DFT results

## rhombohedral Bi1 I1 Ra1 Sr1 in No. 160
HSE results
calculated band gap: 1.5 eV

## orthorhombic Ce1 S5 Y2 in No. 63
r²SCAN+rVV10 results
energy above hull: 114 meV/atom
cohesive energy: 5.73 eV/atom
density: 3.47 g/cm³

## tetragonal barium tetrafluorobromate (BaBr₂F₈) in No. 82
r²SCAN shifted to the HSE06 gap results
onset of direct absorption at 1 per μm: 5.31 eV
calculated onset above band gap: 0.08 eV
onset of direct absorption at 10 per μm: 6.62 eV
direct absorption at 589 nm: 0.00 per μm
efficiency of an ideal solar cell 0.5 μm thick by direct absorption: 0.0 %

## monoclinic Fr3 O3 Sc1 in No. 12
r²SCAN+rVV10 results
nearest neighbours (Sc–O): 1.96 Å
nearest neighbours (Fr–O): 2.91 Å

## Mg2Ga2Te2S3 in P-3m1
r²SCAN+rVV10 shifted to the HSE06 gap results
calculated onset above band gap: 0.82 eV
onset of direct absorption at 10 per μm: 3.41 eV
direct absorption at 589 nm: 0.00 per μm
efficiency of an ideal solar cell 0.5 μm thick by direct absorption: 4.0 %

## tetragonal In2 Mg1 Ti1 in No. 123
r²SCAN results
electrons per atom (filled shells, Ti 3d): 2.9
band centre from the Fermi level (filled shells, Ti 3d): -1.31 eV
electrons per atom (filled shells, In 5s): 1.2
band centre from the Fermi level (filled shells, In 5s): -5.96 eV
electrons per atom (filled shells, In 5p): 2.7
band centre from the Fermi level (filled shells, In 5p): -3.12 eV

## tetragonal hafnium diphosphide (HfP₂) in No. 129
r²SCAN results
absorption of a small sphere in water (400 to 700 nm): 10 μm²/μm³
absorption of a small sphere in water (700 to 1350 nm): 5.6 μm²/μm³

## In2HfI2Br4 in C2/m
r²SCAN+SOC results
valence spin splitting: 0.00 meV
valence spin splitting coefficient α: 0.00 eV Å
conduction split off energy: 0.24 eV
conduction spin splitting: 0.00 meV
conduction spin splitting coefficient α: 0.00 eV Å

## orthorhombic Ga1 Se5 Sn1 Sr2 in No. 36
r²SCAN+rVV10 results
mean Bader basin volume (Sr): 19.3 Å³
mean Bader basin volume (Ga): 14.4 Å³
mean Bader basin volume (Sn): 20.1 Å³
mean Bader basin volume (Se): 33.1 Å³

## trigonal Ge1 Na2 O6 Po1 in No. 163
r²SCAN+SOC results
r2SCAN gap with the coupling: 1.93 eV

## Cu2HgSiSeS3 in Cm
r²SCAN results
band centre from the valence band top (filled shells, Se 4p): -3.60 eV
electrons per atom (filled shells, S 3p): 4.8
band centre from the valence band top (filled shells, S 3p): -4.20 eV

## rhombohedral Co2 Ni15 Sc2 in No. 166
r²SCAN results
nearest neighbours (Co–Co): 2.30 Å
nearest neighbours (Ni–Ni): 2.34 Å
nearest neighbours (Sc–Ni): 2.83 Å

## rhombohedral Bi1 Ca1 O6 Sc2 in No. 146
r²SCAN results
electron density of states mass: 11 m_e
effective density of conduction states at 300 K: 9.2e+20 per cm³
distance to the next conduction band of its spin: 3.55 eV
hole mass: 9.4 m_e
hole density of states mass: 18 m_e
effective density of valence states at 300 K: 1.9e+21 per cm³

## monoclinic C₈H₆CdClN₃O₃S in No. 4
r²SCAN+SOC results
valence spin splitting: 0.00 meV
conduction spin splitting: 0.00 meV

## trigonal Ga3 Mg2 Y1 in No. 164
r²SCAN results
permittivity at 633 nm (ε1): -9.0
permittivity at 633 nm (ε2): 23

## rhombohedral Nb3 O24 P6 W1 in No. 146
r²SCAN+U results
mean Bader charge (Nb): 3.03 e
mean Bader charge (W): 2.27 e
mean Bader charge (P): 3.92 e
mean Bader charge (O): -1.45 e